Simulation summary

Calculations on La3GeC (Pmc2_1) with r2SCAN meta-GGA yield a ρλ product along the least favorable axis of 33.3 ×10⁻¹⁶ Ω m².

With r2SCAN meta-GGA, we obtain for Ti2Mn3Fe (P63/mmc) a ρλ product along the least favorable axis of 30.2 ×10⁻¹⁶ Ω m².